DFT results

The reaction N-H* + MoCp2H2 → N-MoH2(C5H5)* + CpH (MoCp2H2 = bis(cyclopentadienyl)dihydridomolybdenum) at a full inhibitor layer of acetylacetone (enol) (bound by Hacac + NH2* → C5H7O2* + NH3; 3.4 per nm²), less one molecule per cell, on a-Si₃N₄ surface bearing 4.3 NH₂ groups and 4.3 NH groups per nm² (cell footprint 1.16 nm²) was studied in r2SCAN+rVV10 (remark: a spectator ligand has slipped on or left its metal; one patch of a glass that a learned potential made; the slab has a lower form), where its Bader net atomic charge of the reacting N at the saddle point equals -1.59 e, its Bader net atomic charge of the reacting H at the saddle point equals 0.08 e, its Bader net atomic charge of the reacting Mo at the saddle point equals 1.42 e and its Bader net atomic charge of the reacting C at the saddle point equals -0.10 e.